Compound; Space group; Theory; Result; expt.
strontium nickel silicide SrNi6Si4; P-6m2, #187; DFT-r2SCAN; "field gradient Vzz (Sr) -2.30 ×10²¹ V/m²; field gradient's asymmetry (Sr) 0.00; quadrupole coupling size (Sr) 16.9 MHz; highest NQR line (Sr) 2.82 MHz"; -
thallium zinc indium bromide TlZnInBr4; P21/m, #11; r²SCAN+rVV10 shifted to the HSE06 gap; "refractive index at 589 nm (along b) 2.17; refractive index at 589 nm (nearly perpendicular to the bc plane) 2.22; refractive index at 589 nm (at 5° from c) 2.30"; -
Hf4BC2; Cmcm, #63; DFT-r2SCAN; "states at the Fermi level per eV per atom of its element (Hf 5d) 0.57; states at the Fermi level per eV per atom of its element (B 2p) 0.25; states at the Fermi level per eV per atom of its element (C 2p) 0.098"; -
K4Ge2O19B8H2; C2/c, #15; DFT-r2SCAN; "field gradient Vzz (Ge) -6.50 ×10²¹ V/m²; field gradient's asymmetry (Ge) 0.67; quadrupole coupling size (Ge) 30.8 MHz; highest NQR line (Ge) 4.94 MHz; field gradient Vzz (H) 3.70 ×10²¹ V/m²; field gradient's asymmetry (H) 0.06"; -
yttrium magnesium rhodium oxide Y4MgRh3O12; P-1, #2; DFT-r2SCAN; net magnetic moment 0.05 μB/atom; -
yttrium tin antimonide Y4SnSb3; Pm-3m, #221; r²SCAN+rVV10; states at the Fermi level 0.29 per eV per atom; -
silicon carbide (SiC); P3m1, #156; DFT-r2SCAN; "bulk over shear modulus 1.13; longitudinal sound speed 12.4 km/s; transverse sound speed 7.92 km/s; mean sound speed 8.71 km/s; Debye temperature 1190 K; minimum lattice thermal conductivity 3.3 W/(m K)"; "SiC (3C, F-43m): Debye temperature = 1200 K (quoted as acoustic-phonon Debye temperature, approximate); SiC (phase not stated): longitudinal speed of sound = 12021 m/s (ceramic, direct sintered, density 3.147 g/cm3, ultrasonic), transverse speed of sound = 7.2 km/s (ceramic, armour-grade tile, density 3.155 g/cm3, ultrasonic)"
Y3HfRu4; R-3m; DFT-r2SCAN; "reflectance (450 nm) 37 %; reflectance (550 nm) 45 %; reflectance (633 nm) 49 %; reflectance (650 nm) 49 %"; -
PaCsH2Cl8; P-1, #2; r²SCAN+rVV10; "bulk over shear modulus 1.78; longitudinal sound speed 2.46 km/s; transverse sound speed 1.39 km/s; mean sound speed 1.55 km/s; Debye temperature 154 K; minimum lattice thermal conductivity 0.33 W/(m K)"; -
lithium metaphosphate (LiPO3); P21/c, #14; DFT-r2SCAN; "electron mass (along b) 0.57 m_e; electron mass (at 4° from c) 0.58 m_e; electron mass (at 4° from the normal to the bc plane) 0.65 m_e"; -
C40H18F10O8; P-1; r²SCAN+rVV10; volume 10.5 Å³/atom; -
palladium bismuth antimonide Pd3BiSb2; Cmcm, #63; DFT-r2SCAN; "colour CIELAB (L*) 87; colour CIELAB (a*) 0.00; colour CIELAB (b*) 9; colour CIELAB (C*) 9"; -
CoSn3 intermetallic; P21/m, #11; DFT-r2SCAN; "states at the Fermi level per eV per atom of its element (Co 3d) 0.57; states at the Fermi level per eV per atom of its element (Sn 5s) 0.059; states at the Fermi level per eV per atom of its element (Sn 5p) 0.21"; -
uranium niobium oxide UNb3O10; Fddd, #70; r²SCAN+U; "electrons per atom (filled shells, O 2p) 4.7; band centre from the valence band top (filled shells, O 2p) -3.70 eV"; -
ordered K0.5Li0.5F; P4/nmm, #129; DFT-r2SCAN; "mean Bader charge (K) 0.87 e; mean Bader charge (Li) 0.91 e; mean Bader charge (F) -0.89 e"; -
BaIn5 intermetallic; Cmmm, #65; DFT-r2SCAN; volume 29.4 Å³/atom; -
barium protactinium nitride Ba4PaN4; C2/m, #12; r²SCAN+rVV10; formation energy -1.12 eV/atom; -
CaAgAl2 intermetallic; R-3m, #166; DFT-r2SCAN; "field gradient Vzz (Al) 0.79 ×10²¹ V/m²; field gradient's asymmetry (Al) 0.95; quadrupole coupling size (Al) 2.80 MHz; highest NQR line (Al) 0.747 MHz"; -
YSc3Te2; C2/m; r²SCAN+rVV10; "field gradient Vzz (Y) 4.32 ×10²¹ V/m²; field gradient's asymmetry (Y) 0.91"; -
copper zinc manganese oxide Cu3ZnMn4O12; Im-3, #204; DFT-HSE06; theoretical band gap 1.34 eV; -
BaMgIn2Ga intermetallic; I-4m2, #119; DFT-r2SCAN; "plasma frequency 3.88 eV; rms Fermi velocity 6.69 ×10⁵ m/s; resistivity times mean free path 24.2 ×10⁻¹⁶ Ω m²; lowest plasma frequency 2.70 eV; highest plasma frequency 4.35 eV; resistivity times mean free path along best axis 20.3 ×10⁻¹⁶ Ω m²"; -
HfHg3O2F6; R-3m, #166; DFT-HSE06; "theoretical least direct gap 2.45 eV; theoretical band gap with spin-orbit coupling 2.43 eV; theoretical least direct gap with spin-orbit coupling 2.43 eV"; -
calcium aluminum silicide Ca3Al4Si2; P-62m, #189; DFT-r2SCAN; bulk modulus 63 GPa; -
barium silver indium germanide BaAgIn2Ge; I4mm, #107; DFT-r2SCAN; "colour CIELAB (L*) 82; colour CIELAB (a*) 1; colour CIELAB (b*) 1; colour CIELAB (C*) 2"; -
sodium mercury arsenide Na4HgAs2; R-3m, #166; r²SCAN+rVV10; mean electron effective mass 0.22 m_e; -
Fe2Ni2Cu intermetallic; C2/m, #12; DFT-r2SCAN; "elastic constant (C44) 117 GPa; elastic constant (C55) 57.6 GPa; elastic constant (C66) 112 GPa; elastic constant (C15) 56.6 GPa; elastic constant (C25) -4.3 GPa; elastic constant (C35) -38.4 GPa"; -
zirconium nickel germanide Zr3Ni4Ge4; Immm, #71; DFT-r2SCAN; "mean Bader basin volume (Zr) 13.9 Å³; mean Bader basin volume (Ni) 13.1 Å³; mean Bader basin volume (Ge) 17.7 Å³"; -
strontium silver neptunium sulfide Sr2Ag2NpS5; C2/m, #12; DFT-r2SCAN; "energy above hull 0.0 meV/atom; cohesive energy 4.46 eV/atom; density 5.52 g/cm³; formation energy with spin-orbit coupling -1.605 eV/atom"; -
scandium titanium boride ScTiB4; Immm, #71; DFT-r2SCAN; "mean Bader charge (Sc) 1.57 e; mean Bader charge (Ti) 1.54 e; mean Bader charge (B) -0.78 e"; -
cerium terbium nitride Ce3Tb5N8; R-3m, #166; DFT-r2SCAN; volume 15.4 Å³/atom; -
InTaTeO5(TeO3); Pca21; DFT-HSE06; theoretical band gap 3.89 eV; -
manganese zirconium niobium oxide MnZrNbO6; P42nm, #102; r²SCAN+U; "electrons per atom (filled shells, Mn 3d) 4.9; band centre from the valence band top (filled shells, Mn 3d) -3.75 eV; electrons per atom (filled shells, Zr 4d) 1.7; band centre from the valence band top (filled shells, Zr 4d) -4.20 eV; electrons per atom (filled shells, Nb 4d) 2.5; band centre from the valence band top (filled shells, Nb 4d) -4.65 eV"; -